Computed values

Ti(CH3CH(CH3)OH)(CH3CH(CH3)O)3N adsorbed on N/Ti-terminated TiN(100) was studied in rev-vdW-DF2, where its shortest bond from adsorbate Ti to surface N equals 2.22 Å, its shortest bond from adsorbate Ti to surface Ti equals 2.82 Å, its shortest bond from adsorbate O to surface Ti equals 2.07 Å, its shortest bond from adsorbate N to surface Ti equals 1.84 Å, its longest C-C bond length within the adsorbate equals 1.53 Å and its longest Ti-O bond length within the adsorbate equals 2.52 Å.